Calculated properties

[r2SCAN] BaInGaF₆ (P3m1): Ba root mean square displacement (1D RMSD) at 0 K = 0.042 Å, In root mean square displacement (1D RMSD) at 0 K = 0.050 Å, Ga root mean square displacement (1D RMSD) at 0 K = 0.041 Å, F root mean square displacement (1D RMSD) at 0 K = 0.071 Å
[r2SCAN + spin-orbit coupling] NaVO₂F₂ (P2₁), conduction electrons: absolute Seebeck coefficient S(T = 600 K) at doping level N = 1e+18 cm⁻³ = -819 uV/K, absolute Seebeck coefficient S(T = 600 K) at doping level N = 1e+19 cm⁻³ = -620 uV/K, absolute Seebeck coefficient S(T = 600 K) at doping level N = 1e+20 cm⁻³ = -422 uV/K, absolute Seebeck coefficient S(T = 600 K) at doping level N = 1e+21 cm⁻³ = -220 uV/K
[r2SCAN+rVV10 and r2SCAN] dialuminum tritelluride (Cc): single-crystal elastic constant C11 = 61.2 GPa, single-crystal elastic constant C12 = 18.2 GPa, single-crystal elastic constant C13 = 13.4 GPa, single-crystal elastic constant C22 = 52.9 GPa, single-crystal elastic constant C23 = 12.2 GPa, single-crystal elastic constant C33 = 74.9 GPa
[r2SCAN + spin-orbit coupling] ZrSn₂Se₄ (Pbam), conduction electrons (remark: The undoped crystal's own electrons and holes change the coefficient by 10 μV/K or more up to 10¹⁸ per cm³ at 600 K and up to 10¹⁹ at 900 K, and the second set's often at heavier doping and lower temperature too. Those values hang on the gap, and on giving electrons and holes the same relaxation time. r2SCAN usually makes a gap too narrow. HSE06 gives these bands a gap of 0.99 eV): absolute Seebeck coefficient S(T = 900 K) at doping level N = 1e+18 cm⁻³ = -111 uV/K, absolute Seebeck coefficient S(T = 900 K) at doping level N = 1e+19 cm⁻³ = -411 uV/K, absolute Seebeck coefficient S(T = 900 K) at doping level N = 1e+20 cm⁻³ = -304 uV/K, absolute Seebeck coefficient S(T = 900 K) at doping level N = 1e+21 cm⁻³ = -110 uV/K
[r2SCAN] Tb2SnS5 (Pbam): nearest-neighbour Sn–S distance = 2.56 Å, nearest-neighbour Tb–S distance = 2.74 Å
[r2SCAN + spin-orbit coupling] BaZnTiSe₄ (P4/nbm), conduction electrons: absolute Seebeck coefficient S(T = 900 K) at doping level N = 1e+18 cm⁻³ = -776 uV/K, absolute Seebeck coefficient S(T = 900 K) at doping level N = 1e+19 cm⁻³ = -578 uV/K, absolute Seebeck coefficient S(T = 900 K) at doping level N = 1e+20 cm⁻³ = -382 uV/K, absolute Seebeck coefficient S(T = 900 K) at doping level N = 1e+21 cm⁻³ = -194 uV/K
[r2SCAN+U] LiFeAs₂O₇ (C2): E_above_hull = 0.0 meV/atom, ρ_calc = 4.19 g/cm³
[r2SCAN + spin-orbit coupling] In₂TeS₄ (I4/m), conduction electrons: absolute Seebeck coefficient S(T = 900 K) at doping level N = 1e+18 cm⁻³ = -615 uV/K, absolute Seebeck coefficient S(T = 900 K) at doping level N = 1e+19 cm⁻³ = -417 uV/K, absolute Seebeck coefficient S(T = 900 K) at doping level N = 1e+20 cm⁻³ = -227 uV/K, absolute Seebeck coefficient S(T = 900 K) at doping level N = 1e+21 cm⁻³ = -88 uV/K
[r2SCAN] B1 rubidium fluoride: average phonon frequency of the Rb atoms = 86 cm⁻¹, average phonon frequency of the F atoms = 175 cm⁻¹
[r2SCAN+rVV10] ScSbTe₃ (Pnma): E_above_hull = 21 meV/atom, atomisation energy per atom = 3.67 eV/atom, ρ_calc = 5.62 g/cm³, formation energy with SOC = -0.755 eV/atom
[r2SCAN] RuSn₂ (I4/mcm): Δa/a0 in percent at a ΔV/V0 of 1% = 0.32, relative change in cell parameter c (%) for a relative volume change of 1% = 0.36
[r2SCAN] ScAg₂ (I4/mmm): Δa/a0 in percent at a ΔV/V0 of 1% = 0.36, relative change in cell parameter c (%) for a relative volume change of 1% = 0.28